Task: estimate the PET-MAD-S 1.6 (machine-learned potential) result for K [Fm-3m].
Answer: energy relative to the bcc structure -0.22 meV/atom

Task: estimate the WC result for elemental sodium [C2/m, no. 12] (remark: doubtful: it includes the strain energy of another functional's geometry).
Answer: energy relative to the bcc structure -1.40 meV/atom

Q: What does WC give for metallic lithium [Fm-3m, no. 225] (remark: doubtful: it includes the strain energy of another functional's geometry)?
A: The energy relative to the bcc structure is 1.26 meV/atom.